DFT results

[DFT (PBEsol)] polar orthorhombic (Pca21) Hf0.5Zr0.5O2 with Sr on 3.12% of the cation sites and compensating vacancies on 1.56% of the O sites, (001) film at -1% biaxial strain, one quasi-random Zr16Hf15SrO63 cell, uniform polarization reversal through the tetragonal structure (remark: not checked against measurements): switching barrier = 53.1 meV per formula unit, energy of the reversed state relative to the start, with the dopants left in place = 29.1 meV per formula unit, spontaneous polarization (half the charge switched along c) = 51.9 μC/cm²